Simulation summary

Calculations on a (10-12)-oriented Bi3OTe3 surface [P63/m] with r²SCAN+rVV10 yield a workfunction of 4.17 eV. With r2SCAN, we obtain for a (102)-oriented ScCuRa2O4 surface [P4/mmm] a surface energy per unit area of 0.98 J/m².